DFT results

Pb$_{2}$BiTaO$_{6}$ (space group P4/mmm, no. 123); RPBE; formation energy -1.37 eV/atom
ZnSnO$_{3}$ (zinc metastannate) (space group R3c, no. 161), +3% biaxial strain in the (0001) plane, other dimensions held; PBE+D3(BJ); hole mass (harmonic mean over directions) 3.556 m_e; energy relative to the unstrained cell 26.50 meV/atom; mean in-plane stress, positive in tension 11.21 GPa
Ir$_{6}$AgNi (space group P-6m2, no. 187); vdW-DF-C09; magnetic moment 0.10 μB/atom
Sn$_{2}$SSe$_{3}$ (space group Pm, no. 6), +2.4% uniaxial strain along [001]; PBE+D3(BJ); lattice constant a 5.885 Å; lattice constant b 3.778 Å; lattice constant c 6.719 Å; density 5.630 g/cm³; mean distance to the nearest neighbour 2.671 Å; shortest distance from S to its first shell of neighbours 2.616 Å
HfWO5 (space group Cm), +1% biaxial strain in the (100) plane, other dimensions held; PBE; calculated band gap 0.97 eV
MoSiC$_{2}$ (space group P-4m2, no. 115), +3% biaxial strain in the (001) plane; r2SCAN; volume 12.1 Å³/atom
CdSc$_{2}$O$_{4}$ (space group Fd-3m, no. 227); PBE; shear modulus (Hill average) 56.11 GPa; Young's modulus (Hill average) 148.5 GPa; elastic constant C11 189.8 GPa; elastic constant C12 115.0 GPa; elastic constant C44 73.69 GPa
SiGe (space group R-3m), +1.5% biaxial strain in the (0001) plane; PBEsol; calculated band gap 0.21 eV [measured: Si0.5Ge0.5 (alloy, amorphous): optical gap = 1.45 eV (film, hydrogenated a-Si,Ge:H, about 50 at.% Ge, glow discharge, Tauc plot)]
Ag$_{2}$PbSnS$_{4}$ (space group C2/m, no. 12); LDA; density of states within about 0.2 eV of the Fermi level 0.219 states/eV per atom
SrCaZr2O6 (space group I-42m), -1% uniaxial strain along [001]; PBEsol; lattice constant a 5.693 Å; lattice constant c 8.205 Å; density 5.072 g/cm³; mean distance to the nearest neighbour 2.160 Å; shortest distance from O to its first shell of neighbours 2.051 Å; longest distance from O to its first shell of neighbours 2.091 Å
SnWTe8 (space group P422); PET-OMat-S (machine-learned potential); elastic constant C44 1.93 GPa
Sr$_{2}$HfZrO$_{6}$ (space group I4/m, no. 87), -2% biaxial strain in the (110) plane; PBE; calculated smallest direct gap 3.985 eV